At the HSE06+D3(BJ) + transition-state theory with a kT/h prefactor level, an O vacancy near the interface of amorphous Al2O3 on monolayer WSe2 (1.7 Å into the amorphous Al2O3 from interface 1, total charge 0, reaction: the O vacancy + H2 → 2 H on its cations) (remark: one path at one site in one model; an end point may not be fully relaxed; may include a change elsewhere in the stack; not checked against measurements) shows an order of magnitude, log10(k/s⁻¹), of the forward rate with zero-point vibrational energy correction at 125 °C of 0.5, an order of magnitude, log10(k/s⁻¹), of the forward rate with zero-point vibrational energy correction at 400 °C of 5.8, a log10 k_−1 (k_−1 in s⁻¹, reverse step, ZPE-corrected) at 125 °C of -8.1 and a log10 k_−1 (k_−1 in s⁻¹, reverse step, ZPE-corrected) at 400 °C of 0.7.
According to r2SCAN + transition-state theory with a kT/h prefactor, a near-interface N dangling bond with three Ga back bonds for SiO2 on polar-oriented Al0.25Ga0.75N (0.9 Å into the Al0.25Ga0.75N from interface 2, the N face, (000-1), of Al0.25Ga0.75N against SiO2, total charge 0, reaction: N-H + H′2 → N-H′ + HH′) (remark: one path at one site in one model; not checked against measurements) has an order of magnitude, log10(k/s⁻¹), of the forward rate with zero-point vibrational energy correction at 125 °C of -18.8, an order of magnitude, log10(k/s⁻¹), of the forward rate with zero-point vibrational energy correction at 400 °C of -5.6, a log10 k_−1 (k_−1 in s⁻¹, reverse step, ZPE-corrected) at 125 °C of -18.8 and a log10 k_−1 (k_−1 in s⁻¹, reverse step, ZPE-corrected) at 400 °C of -5.6.
At the r2SCAN+rVV10 + transition-state theory with a kT/h prefactor level, a regular Si-N bond adjacent to the Si4O5N2/Si(001) interface (0.9 Å into the Si from interface 1, total charge 0, reaction: Si-N + H2O → Si-OH + H-N) (remark: one path at one site in one model; an end point may not be fully relaxed; not checked against measurements) shows an order of magnitude, log10(k/s⁻¹), of the forward rate with zero-point vibrational energy correction at 125 °C of -33.2, an order of magnitude, log10(k/s⁻¹), of the forward rate with zero-point vibrational energy correction at 400 °C of -14.2, a log10 k_−1 (k_−1 in s⁻¹, reverse step, ZPE-corrected) at 125 °C of -14.7 and a log10 k_−1 (k_−1 in s⁻¹, reverse step, ZPE-corrected) at 400 °C of -3.2.
According to HSE06 + transition-state theory with a kT/h prefactor, an O vacancy near the interface of the (001) face of monoclinic HfO2 on amorphous SiO2 (0.6 Å into the amorphous SiO2 from interface 2, total charge +1, reaction: H in the O vacancy → the vacancy + H on a nearby anion) (remark: one path at one site in one model; not checked against measurements) has an order of magnitude, log10(k/s⁻¹), of the forward rate with zero-point vibrational energy correction at 125 °C of -20.1 and an order of magnitude, log10(k/s⁻¹), of the forward rate with zero-point vibrational energy correction at 400 °C of -6.4.